Simulation summary

Task: estimate the SevenNet-0 (machine-learned potential) result for W$_3$Co (space group Pm$\bar{3}$n, No. 223).
Answer: maximum zone-centre vibrational frequency of the computational cell 232.7 cm^-1

Task: estimate the DFT-HSE06 result for MgCd$_3$S$_2$Te$_2$ (space group Amm2, No. 38).
Answer: maximum zone-centre vibrational frequency of the computational cell 301.4 cm^-1

Q: What does HSE06+D3 give for TePCl (space group P3m1, No. 156)?
A: The maximum zone-centre vibrational frequency of the computational cell is 370.6 cm^-1.

Task: estimate the DFT-HSE06 result for Ca$_2$ZnTe$_3$ (space group P6$_3$22, No. 182).
Answer: maximum zone-centre vibrational frequency of the computational cell 246.5 cm^-1

Q: What does MEAM (force field) give for FeMn4 (space group I4/m) (at 12 GPa)?
A: The maximum zone-centre vibrational frequency of the computational cell is 238.1 cm^-1.

Task: estimate the DFT-PBEsol result for zincblende ScN.
Answer: maximum zone-centre vibrational frequency of the computational cell 601.7 cm^-1

Task: estimate the DFT-PBEsol result for V$_4$Rh$_4$ZnIn$_3$ (space group I4mm, No. 107).
Answer: maximum zone-centre vibrational frequency of the computational cell 323.7 cm^-1

Task: estimate the vdW-DF2 result for BiSbS$_2$Te (space group P2/m, No. 10).
Answer: maximum zone-centre vibrational frequency of the computational cell 218.1 cm^-1

Q: What does r2SCAN+rVV10 give for NiGa$_2$S$_4$ (space group C2/m, No. 12) (-3% uniaxial strain along [010])?
A: The maximum zone-centre vibrational frequency of the computational cell is 457.4 cm^-1, the largest local spin magnetic moment μ$_{spin}$ is 1.399 μB, the total energy per atom referenced to zero strain is 7.065 meV per atom and the stress along the uniaxial loading direction (positive for tension) is -3.954 GPa.

Q: What does DFT-PBEsol give for diamond (C)?
A: The maximum zone-centre vibrational frequency of the computational cell is 1306 cm^-1.

Q: What does PET-OMAD-S (machine-learned potential) give for Cs$_2$BaSrBi$_2$ (space group P$\bar{4}$m2, No. 115)?
A: The maximum zone-centre vibrational frequency of the computational cell is 121.0 cm^-1 and the ΔE$_{mix}$ vs. P4/nmm CsSrBi and P4/nmm CsBaBi is 5.865 meV per atom.

Task: estimate the DFT-r2SCAN result for Ba$_2$SrCu$_6$Ga$_3$ (space group C2/m, No. 12).
Answer: maximum zone-centre vibrational frequency of the computational cell 222.6 cm^-1 and ΔE$_{mix}$ vs. R$\bar{3}$m BaCu$_2$Ga and R$\bar{3}$m SrCu$_2$Ga 3.371 meV per atom